DFT results

Formula, System, Method, Remark, d(C–C) at the saddle point for the bond being cleaved [Å], "abs(ν_imag) at the TS, rigid slab [cm^-1]", "Q_ads^TS (Bader, net) [e]", Zero-point vibrational energy correction to the forward reaction barrier [eV]
the reaction CH3C(CH)CH3* → CH3CCH3* + CH* on Mo/Si-terminated tetragonal MoSi2(110), -, rev-vdW-DF2, "the barrier may be too low, as DFT didn't follow the whole path", 2.15, 139, -1.66, -0.06
dissociation step *OCCHCO → *CHCO + *CO on the (100) facet of Rh, -, rev-vdW-DF2, -, 1.78, 345, -0.60, -0.07
CH3C(CH2)N* dissociation to CH3CN* and CH2* on the Si-terminated CoSi2(111) surface at a precoverage of 5.4 N nm⁻², in-plane cell area 1.12 nm², rev-vdW-DF2, "the layer has a lower arrangement that the search missed; the barrier may be too high, as the path starts above the reactants' lowest state; the surface itself rearranges; may include a further rebuilding of the surface; the layer is metastable", 2.05, 295, -1.61, -0.11
the reaction CH3CH* → CH3* + CH* on Al/Cu-terminated θ-CuAl2(101), -, rev-vdW-DF2, the surface itself rearranges, 2.26, 319, -1.47, -0.07
the reaction cyclo[CCHCHCHCH]* → CHCHCHCHC* on Al/Ru-terminated RuAl(110), -, rev-vdW-DF2, -, 2.09, 196, -1.57, -0.12
the reaction CH2CH* → CH2* + CH* on Al/Cu-terminated η2-CuAl(001) (axes b < c < a), -, rev-vdW-DF2, -, 2.10, 397, -2.01, -0.06
"CH3NCHC(CH2)O_ad → CH3NCH_ad + CH2CO_ad on NiSi(010) (Ni/Si-term., b < a < c)", -, rev-vdW-DF2, -, 2.06, 273, -2.19, -0.07